Calculations on Pb8O3(B2O5)(BO3)2 in Aea2, no. 41 with r²SCAN yield an E_f of -1.81 eV atom⁻¹.